At the r2SCAN on r2SCAN+rVV10 geometries level, a C atom (in CH3In; bonded to 3 H and In) of reacted InMe3 (split into CH3In (on Al and Ru) and 2 × CH3 (on Al and Ru)) on clean RuAl(110) surface (1.00 nm⁻² coverage) (remark: other products may be lower) shows a Bader charge of C (ground state) of -0.39 e.
At the DFT (r2SCAN) level, C trapped at a vacancy of Ni in NiAl in Pm-3m (C next to 1 Ni and 4 Al) shows a Bader charge of C of -2.41 e and a Bader volume of C of 15.5 Å³.
At the r2SCAN on r2SCAN+rVV10 geometries level, a C atom (in a molecule with no bond to the surface; bonded to 3 H and N; one of 8 alike) of intact adsorbed Sn(NMe2)4 on a-SiO2 functionalized with OH at 4.1 groups/nm² (0.69 nm⁻² coverage) (remark: one small patch, and a learned potential made the glass; the surface is metastable, as it has a lower form; at best metastable, as a reacted form is lower) shows a Bader charge of C (ground state) of 0.33 e, a Bader charge of C (with the core hole, counting its charge) of -0.72 e, an adsorbate's gain of Bader electrons with the core hole (which overstates the charge transfer) of 0.06 and a range of the initial-state C 1s shifts over the like atoms (highest less lowest) of 0.67 eV.
At the r2SCAN on r2SCAN+rVV10 geometries level, a C atom (in C5H7O2; bonded to O and 2 C; one of 2 alike) of reacted acetylacetone (enol) (split into C5H7O2 (on Ga) and H (on O)) on bare β-Ga2O3(010) (coverage 0.73 per nm²) (remark: the surface is metastable, as it has a lower form; other products may be lower; less sure, as electrons probably drifted into a level that the hole pulls down) shows a Bader charge of C (with the core hole, counting its charge) of -0.38 e and an adsorbate's gain of Bader electrons with the core hole (which overstates the charge transfer) of 0.27.